DFT results

## chalcopyrite AgInSe2 (space group I-42d), (110) surface, 10.7 Å film
r2SCAN results
surface energy σ: 0.34 J/m2

## La<sub>3</sub>LuO<sub>4</sub>Bi<sub>4</sub>S<sub>8</sub> (space group I4mm)
mBEEF results
calculated band-gap energy: 0.95 eV

## Mg<sub>6</sub>MnFeO<sub>8</sub> (space group P4/mmm)
r2SCAN+rVV10 results
remark: doubtful: the run may have ended in a false, metastable or unconverged electronic or spin state
density of states within about 0.4 eV of the Fermi energy: 0.164 states/eV per atom

## NbAu4Ag (space group P4/mmm), (110) surface, 6.1 Å film
r2SCAN+SOC results
remark: doubtful: it includes the strain energy of another functional's geometry
surface energy σ: 1.37 J/m2

## SrLaTeSe(11-20) slab (space group R3m), 11.0 Å film
r2SCAN+rVV10 results
calculated band-gap energy: 0.00 eV

## Al3GaNPAs2 (space group Cm)
r2SCAN0 results
energy relative to the composition-weighted average of Ga<sub>4</sub>NPAs<sub>2</sub> and Al<sub>4</sub>NPAs<sub>2</sub> in their I-42m forms: -2.263 meV/atom

## Hg₆TeSSe₄ (space group Cm, no. 8)
PET-OMAD-S (machine-learned potential) results
cell volume per atom: 29.1 A^3/atom

## CoSe (space group R-3m), sheet, 4 layers
rMS-RPBEl results
density of states within about 0.2 eV of the Fermi energy: 0.888 states/eV per atom

## Ge2BiSb3Te8 (space group Pm)
rev-vdW-DF2 results
energy relative to the composition-weighted average of GeBi<sub>2</sub>Te<sub>4</sub> and GeSb<sub>2</sub>Te<sub>4</sub> in their R-3m forms: 0.561 meV/atom

## ordered Ta<sub>0.5</sub>Nb<sub>0.5</sub>P (space group C2), neutral tantalum vacancy defect (site 2 of 2), 36-atom cell, from the pure elements
GAM results
remark: doubtful: it includes the strain energy of another functional's geometry
formation enthalpy: 4.77 eV

## Sr<sub>2</sub>ZnGa<sub>2</sub>(010) slab (space group C2/m), 9.4 Å film
HSE12 results
density of states within about 0.2 eV of the Fermi energy: 0.366 states/eV per atom

## hexagonal gallium monotelluride (space group P6<sub>3</sub>/mmc), substitutional iron impurity at the tellurium site, 1 in 16
HSE06+D3(BJ) results
remark: doubtful: it includes the strain energy of another functional's geometry
ΔE<sub>sub</sub>: 3.13 eV

## Hf<sub>3</sub>Fe<sub>8</sub>Ga (space group Cm), neutral hafnium vacancy defect (next to 12 Fe, 3 Ga and 1 Hf), 36-atom cell
r2SCAN results
density of states within about 0.4 eV of the Fermi energy: 0.600 states/eV per atom
spin polarisation near the Fermi level: -22.12 %
net spin magnetic moment per cell: 49.49 Bohr magnetons
largest atomic spin magnetic moment: 2.576 Bohr magnetons

## ordered Hg<sub>0.2</sub>Zn<sub>0.8</sub>S (space group I-4), neutral mercury-on-sulfur antisite defect (next to 4 Zn), 30-atom cell, from the pure elements
SevenNet-l3i5 (machine-learned potential) results
formation enthalpy: 3.09 eV

## FeCo<sub>4</sub>Pt(10-10) slab (space group P6/mmm), 13.8 Å film
BEEF-vdW results
net magnetic moment μ: 1.66 Bohr magnetons per atom

## nickel cobalt sulphide (space group I4<sub>1</sub>/amd), substitutional indium impurity at the nickel site, 1 in 4
r2SCAN results
cell parameter a: 6.676 Å
unit cell dimension c: 9.458 Å
mean dopant-site bond length (CN = 4): 2.411 Å
lattice volume change on a per-atom basis: 4.974 %